First-principles data

[SevenNet-l3i5 (machine-learned potential)] AgCoAs2(11-20) surface [P-3m1], 3.8 Å thick film: surface energy = 0.71 J/m²
[r2SCAN] AlGa3P4 [Pmm2], neutral antisite aluminum on the gallium sublattice (site 2 of 2), 32-atom simulation cell, with respect to the elemental phases (remark: doubtful: it includes the strain energy of another functional's geometry): formation energy = -0.44 eV
[PBEsol] AgMo2KC2 [P-6m2], neutral antisite silver on the carbon sublattice, supercell of 24 atoms: mean outward shift of the defect site's first shell of neighbours = 0.395 Å, largest shift of a host atom = 0.403 Å
[HSE06] GeSiC2 [P-4m2], neutral antisite germanium on the silicon sublattice, supercell of 32 atoms: calculated widest gap near the Fermi level = 2.353 eV, calculated gap between filled and empty levels = 2.353 eV
[PBEsol] CuAl(10-10) surface [R-3m], 4.8 Å thick film: surface energy = 1.21 J/m²
[GLLB-SC] Cd4Se2STe [Pmm2]: electron effective mass = 0.10 electron masses
[PBE+D3(BJ)] GaInSe2 [R3m], cobalt at the gallium position, site fraction 1/7: net spin moment of the cell = 2 μB, largest spin moment on one atom = 1.736 μB
[PW91] W2NbS6 [Cm] (remark: doubtful): density of states within about 0.4 eV of the Fermi level = 0.313 states/eV per atom